PBEsol run on hydroxylated α-Al2O3(0001), with 15.3 bridging OH per nm², band of the Al-O stretch of OH bonded to two Al and Hf (the higher in wavenumber of 2 such; one mode per cell) at the reacting site before the step O-H* + (O)2HfCl2* → (O)3HfCl* + HCl (earlier: HfCl4 binds at O-H and loses Cl as HCl, then the grafted group loses Cl as HCl to another O-H), 1.4 nm² cell (remark: not checked against measurements; less sure, as it couples to atoms that were held) finished: absolute IR intensity A per cell (E-field perpendicular to the surface) = 23 km/mol
HSE06 ΔSCF on r2SCAN+rVV10 geometries run on α-cristobalite SiO2(101) with 4.9 single silanols per nm², Ir atom (in a molecule with no bond to the surface; bonded to 9 C) of intact adsorbed (1,5-cyclooctadiene)(ethylcyclopentadienyl)iridium, coverage 0.61 per nm² (remark: not checked against measurements; less sure for a transition metal in a compound) finished: core-level Ir 4f7/2 binding-energy shift (relative to Ir bonded to 9 C in gaseous Ir(EtCp)(cod)) = 0.25 eV
r2SCAN+rVV10 run on hydroxylated monoclinic HfO2(-111), with 2.3 terminal OH and 2.3 bridging OH per nm², C atom (in C4H11O3Si; bonded to 2 H, O and C; one of 2 alike) of the adsorbed product of the step O-Si(OEt)3* + H2O → O-Si(OH)(OEt)2* + EtOH (earlier: Si(OEt)4 binds at O-H and loses OEt as EtOH), coverage 0.76 per nm² (remark: the product may have lower forms) finished: interatomic distance between bonded C and H atoms = 1.09 angstrom, interatomic distance between bonded C and O atoms = 1.45 angstrom, bond distance R(C–C) = 1.51 angstrom, vertical offset Δz from the highest non-H atom of the pre-adsorption surface = 1.4 angstrom
PBEsol ΔSCF on r2SCAN+rVV10 geometries run on clean TiN(100), surface Ti atom (bonded to 5 N, and to N of the adsorbate; level with the adsorbate-free surface's top heavy atom) beside the adsorbed product of the step SiH3(NSi2H6) → SiH3* + NSi2H6*, θ = 0.86 nm⁻² (remark: its lab check passed, but had no case like this; the program warned about the relaxation's electronic state; its calibration, in a metal, may not carry over; the product may have lower forms) finished: BE(Ti 2p3/2) relative to the Fermi edge with single-line experimental calibration = 454.88 eV
rev-vdW-DF2 run on uncovered (111) face of iridium, band of the up-and-down vibration of H bonded to three Ir (mixed with the in-plane vibration of H bonded to three Ir; 2 modes per cell) at the reacting site after the step SiH3* → SiH2* + H* (earlier: SiH4 dissociates at its bond to H), cell area 1.0 nm² (remark: not checked against measurements; one H had left the Si atom beforehand, which the equation doesn't show; the product may have lower forms) finished: absolute IR intensity A per cell (E-field perpendicular to the surface) = 1.0 km/mol
HSE06 (relaxed in HSE06) run on an O vacancy in amorphous Ga-Zn oxide (Ga:Zn = 1:5), 150-atom sample no. 6 (remark: a learned potential made the glass; not checked against measurements; corrected for the glass's own relaxation) finished: migration energy for long-range transport measured from the global-minimum site, charge state +2 = 1.64 eV
r²SCAN run on interfacial Ru at coincident W(001)/TiN(001), one impurity atom per 0.80 nm², near-coincidence match of 8:9 surface cells, in-plane rotation 45°, misfit accommodated by straining TiN -0.2% and -0.2% (remark: this method missed its lab check; an idealized interface, with no sites tried inside the TiN) finished: Rice-Wang strengthening energy per solute atom (positive = strengthening, negative = embrittling), solute remaining on the TiN surface = 3.95 eV, change in Griffith work of interfacial separation due to the solute, per unit area, solute on the TiN free surface after cleavage = 0.79 J m⁻²
rev-vdW-DF2 run on InGaZnO4 (amorphous, surface OH: 6.9 nm⁻²), band of the Hf-O stretch of O bonded to Hf and two Zn (mixed with the Zn-O stretch of O bonded to Hf and two Zn; skeletal bend at Zn bonded to four O; one mode per cell) at the reacting site after the step O-HfCl3* + H2O → O-HfCl2(OH)* + HCl (earlier: HfCl4 binds at O-H and loses Cl as HCl), cell area 1.2 nm² (remark: not checked against measurements; one small patch, and a learned potential made the glass; other bonds also changed, which the equation doesn't show; the product may have lower forms) finished: absolute IR intensity A per cell (E-field perpendicular to the surface) = 41 km/mol
HSE06 ΔSCF on r2SCAN+rVV10 geometries run on clean (101)-oriented anatase-type TiO2 surface, C atom (bonded to 3 H and Si; one of 3 alike) of intact adsorbed SiMe3Cl, θ = 0.86 nm⁻² (remark: not checked against measurements; at best metastable, as a reacted form is lower) finished: C 1s photoelectron line shift in binding energy, with C coordinated to 3 H and one Si in TMCS vapor set to zero = -0.02 eV
r2SCAN+rVV10 run on CO adsorbed on hydroxylated m-ZrO2(001), 7.5 bridging OH nm⁻², coverage 0.93 × 10¹⁴ cm⁻², molecular state finished: length of the shortest adsorbate-to-surface C-Zr bond = 2.58 angstrom, largest change in C–O bond distance upon adsorption = -0.002 angstrom
r2SCAN+rVV10//rev-vdW-DF2 run on the reaction CCCHCHCC* → CCHCHCC* + C* on Rh(100) (remark: not checked against measurements) finished: energy of reaction with all species adsorbed separately = -0.11 eV
rev-vdW-DF2 run on Al(hfac)I adsorbed on Al/Cu-terminated θ-CuAl2(101), hfac: hexafluoroacetylacetonate (remark: this method missed its lab check) finished: formation energy relative to Al(s), HI(g), H2O(g), CH4(g), HF(g) and H2(g) = 5.24 eV
PBEsol on HSE06 geometries run on wurtzite AlN (P63mc), C on N's site next to Ga on Al's site, charge +1, spin 1, about C1 symmetry, nucleus: Al with 3 N at 1.85 to 1.86 Å and 1 C at 2.09 Å, 2.09 Å from the atom with the most spin finished: ²⁷Al quadrupolar coupling constant = 11.8 MHz, N↑ − N↓ in the atom's Voronoi cell = 0.070 electrons
ωB97M-V/SMD//B3LYP-D4 run on the aqueous cleavage of the Si-O bond of Si(CH2CH2CF3)(CH3)2-OSiH3 (a cluster model of a silylated oxide or low-k film) by OH⁻, 3 further explicit waters, etchant at 1 mol/L, associative path (remark: this method missed its lab check) finished: electronic part (gas phase) of the Gibbs activation barrier at 25 °C = -72.0 kJ mol⁻¹, ΔΔG‡_solv (continuum model, 25 °C) = 68.1 kJ mol⁻¹, zero-point energy contribution to the Gibbs free energy of activation at 25 °C = 11.9 kJ mol⁻¹, ΔH_therm contribution to ΔG‡(25 °C) = -3.4 kJ mol⁻¹, entropic contribution (−TΔS‡) to the Gibbs free energy of activation at 25 °C = 65.1 kJ mol⁻¹
RPBE on rescaled r2SCAN geometries run on Ru (P63/mmc), Mn-Mn pair (Mn on Ru's site), 96-site supercell (remark: the same calculation in r2SCAN missed its lab check on indium's pairs in Cu and Ag; the functionals find different magnetic states) finished: binding energy (most stable structure identified, positive for attraction and negative for repulsion) = 0.039 eV
ωB97X-D3(BJ) run on gaseous YCp2(SiH3), name: bis(cyclopentadienyl)(silyl)yttrium finished: zero point energy (ZPE) = 5.234 eV